Calculated properties

1. C2 Nb1 W1 (space group Pmm2): RPA@r2SCAN formation energy -0.19 eV per atom
2. Co2 Dy1 Ti2 (space group I4/mmm), +1.5% uniaxial strain along [100]: LDA+U magnetic moment 1.04 μB per atom